First-principles data

MgPbO2, atomically thin sheet, +1.5% biaxial strain in its plane by rSCAN (remark: doubtful) -> E_vac − E_CBM 1.69 eV
NiH2O2, sheet by PBEsol -> E_vac − E_CBM 1.37 eV
ZrPtSe2Te2, atomically thin sheet by SCAN (remark: doubtful) -> E_vac − E_CBM 4.53 eV
GaTe, atomically thin sheet by HSE06@PBE -> E_vac − E_CBM 3.49 eV
B2PN, atomically thin sheet, +0.8% uniaxial strain along a shortest lattice vector by LAK -> E_vac − E_CBM 2.95 eV
HfPt3Se8, sheet, +0.8% biaxial strain in its plane by optB86b-vdW -> E_vac − E_CBM 4.77 eV
CrAsS4, atomically thin sheet, +2.25% biaxial strain in its plane by r2SCAN (remark: not the ground state) -> E_vac − E_CBM 5.58 eV
Bi2SeTe2, atomically thin sheet by HSEsol -> E_vac − E_CBM 4.55 eV
WSe2, atomically thin sheet by r2SCAN -> E_vac − E_CBM 3.65 eV
Sn3Se5S, atomically thin sheet, +3% biaxial strain in its plane by PBE (remark: doubtful) -> E_vac − E_CBM 5.35 eV
Mo2S3Se, sheet by PBEsol (remark: doubtful) -> E_vac − E_CBM 3.84 eV
SbNbC2, atomically thin sheet, +2.4% uniaxial strain in its plane, at right angles to a shortest lattice vector by PBEsol (remark: doubtful) -> E_vac − E_CBM 5.07 eV